Computed values

YGaAl6N8 in P-42m, No. 111, neutral Cu interstitial defect, supercell of 32 atoms | B1WC (remark: doubtful) | net spin moment of the cell: 0.000 μB | largest spin moment on one atom: 0.000 μB
Cs2P2MnSe6 in P2_1/c, No. 14, Se-site As (site 2 of 3), doped with 8.33% arsenic | PBEsol | net spin moment of the cell: 9 μB | largest spin moment on one atom: 4.338 μB
Mg2C3 (magnesium sesquicarbide) in C2/m, No. 12, Mg-site Ag, sublattice concentration 1/24 | r2SCAN+D3(BJ)-ATM | net spin moment of the cell: 0.998 μB | largest spin moment on one atom: 0.117 μB
InGaAl2O6 in R-3, No. 148, In-site Cd, sublattice concentration 1/4 | PBEsol | net spin moment of the cell: 1 μB | largest spin moment on one atom: 0.108 μB
rutile magnesium fluoride, F-site O, doped with 3.12% oxygen | PBEsol | net spin moment of the cell: 1 μB | largest spin moment on one atom: 0.779 μB
MnCd7As16 in C2, No. 5, intermediate pair | r2SCAN | net spin moment of the cell: 10 μB | largest spin moment on one atom: 4.469 μB | interaction energy of the pair (negative for attraction): -0.020 eV
hexagonal YGaO3 in P6_3cm, No. 185, Ga-site Pb, sublattice concentration 1/6 | r2SCAN+rVV10 | net spin moment of the cell: 1 μB | largest spin moment on one atom: 0.208 μB
Tl2MnCl2Br4 in I4/mmm, neutral Br vacancy, 36-atom cell | r2SCAN+rVV10 | net spin moment of the cell: 13 μB | largest spin moment on one atom: 3.682 μB
cinnabar (HgS) in P3221, Mo substituting for Hg, 1 in 12 | TASK (remark: doubtful: the moment doesn't fit the electron count, so bands are partly filled on this k-mesh) | net spin moment of the cell: 2.223 μB | largest spin moment on one atom: 2.228 μB
pyrite-type tin dioxide in Pa-3, No. 205, Sn-site Co, sublattice concentration 1/8 | PBEsol+U | net spin moment of the cell: 5 μB | largest spin moment on one atom: 3.184 μB
Ag2CdSiS4 in Pmn2_1, No. 31, Cd-site Ga, sublattice concentration 1/4 | PBEsol (remark: doubtful: the moment doesn't fit the electron count, so bands are partly filled on this k-mesh) | net spin moment of the cell: 0.779 μB | largest spin moment on one atom: 0.168 μB
Sr3TiCr2O9 in P3m1, neutral O vacancy (next to 2 Cr), 45-atom cell | HISS | net spin moment of the cell: 0.000 μB | largest spin moment on one atom: 2.453 μB
stannite Cu2HgSnTe4, Hg-site Re, sublattice concentration 1/4 | MS-PBEl (remark: doubtful: the moment doesn't fit the electron count, so bands are partly filled on this k-mesh) | net spin moment of the cell: 0.630 μB | largest spin moment on one atom: 0.373 μB
chalcopyrite ZnGeP2 in I-42d, Co substituting for Ge, 1 in 8 | LDA (remark: doubtful: the moment doesn't fit the electron count, so bands are partly filled on this k-mesh) | net spin moment of the cell: 0.780 μB | largest spin moment on one atom: 0.468 μB
Ba2ZrTiO6 in Fm-3m, Sb substituting for Ti, 1 in 4 | r2SCAN (remark: doubtful) | net spin moment of the cell: 0.333 μB | largest spin moment on one atom: 0.075 μB
NaLi2CrO4 in I-42m, No. 121, Na-site Ca, sublattice concentration 1/4 | AM05 | net spin moment of the cell: 5 μB | largest spin moment on one atom: 1.215 μB
TiGeO4 in Pmmm, No. 47, O-site N (next to 3 Ge), doped with 12.5% nitrogen | vdW-DF-C09 | net spin moment of the cell: 1 μB | largest spin moment on one atom: 0.829 μB
Ta2SnO6 in C2/c, No. 15, Ta-site Fe, sublattice concentration 1/8 | r2SCAN+rVV10 | net spin moment of the cell: 3 μB
Na2NiVF7 in Imma, No. 74, neutral F monovacancy (next to 1 V), supercell of 44 atoms | PBEsol (remark: not the ground state; doubtful: the moment doesn't fit the electron count, so bands are partly filled on this k-mesh) | net spin moment of the cell: 16.37 μB | largest spin moment on one atom: 1.857 μB
In2Ga2SSe3 in P1, No. 1, S-site As (site 2 of 2), sublattice concentration 1/4 | r2SCAN+D3(BJ) (remark: doubtful: the moment doesn't fit the electron count, so bands are partly filled on this k-mesh) | net spin moment of the cell: 0.778 μB | largest spin moment on one atom: 0.147 μB
H2MnOCl2 in Pnma, No. 62, O-site P, doped with 25% phosphorus | AM05+U (remark: doubtful: the moment doesn't fit the electron count, so bands are partly filled on this k-mesh) | net spin moment of the cell: 20.2 μB | largest spin moment on one atom: 4.626 μB
Sc5CuS8 in F-43m, No. 216, neutral S monovacancy (next to 4 Sc), supercell of 28 atoms | r2SCAN+D3(BJ)-ATM | net spin moment of the cell: 0.000 μB | largest spin moment on one atom: 0.000 μB
vacancy-ordered double perovskite potassium hexachlorotitanate in Fm-3m, No. 225, neutral Cu interstitial defect, supercell of 36 atoms | TASK | net spin moment of the cell: 1 μB | largest spin moment on one atom: 0.309 μB
InAl3P4 in R3m, No. 160, neutral In on the P site (site 1 of 4), supercell of 32 atoms | vdW-DF-cx (remark: doubtful) | net spin moment of the cell: 0.001 μB
coesite (silica) in C2/c, No. 15, Si-site Ir (site 2 of 2), sublattice concentration 1/8 | MS-B86bl | net spin moment of the cell: 1 μB | largest spin moment on one atom: 0.620 μB
CaH2O2 in P2_1/c, No. 14, neutral H monovacancy (site 2 of 2), supercell of 40 atoms | r2SCAN | net spin moment of the cell: 1 μB | largest spin moment on one atom: 0.787 μB
RbCuO in I4/mmm, Ba substituting for Rb, 1 in 12 | r2SCAN (remark: doubtful: the moment doesn't fit the electron count, so bands are partly filled on this k-mesh) | net spin moment of the cell: 0.630 μB | largest spin moment on one atom: 0.018 μB
half-Heusler TiPtGe in F-43m, Mo substituting for Ti, 1 in 8 | OFR2 | net spin moment of the cell: 2 μB | largest spin moment on one atom: 1.263 μB
BeZnS2 in Pna21, neutral Zn vacancy, 32-atom cell | PBEsol (remark: doubtful: the moment doesn't fit the electron count, so bands are partly filled on this k-mesh) | net spin moment of the cell: 1.567 μB | largest spin moment on one atom: 0.164 μB
alpha-gallium oxide, Ga-site W, sublattice concentration 1/16 | PBEsol | net spin moment of the cell: 2.926 μB | largest spin moment on one atom: 1.462 μB
AgAlO2 in Pna21, Co substituting for Ag, 1 in 8 | MS1 (remark: doubtful: the moment doesn't fit the electron count, so bands are partly filled on this k-mesh) | net spin moment of the cell: 2.985 μB | largest spin moment on one atom: 2.683 μB
orthorhombic CuGeO3 in Pmma, Li substituting for Ge, 1 in 6 | r2SCAN+rVV10 (remark: not the ground state; doubtful: two programs disagree under rVV10) | net spin moment of the cell: 5.011 μB | largest spin moment on one atom: 0.755 μB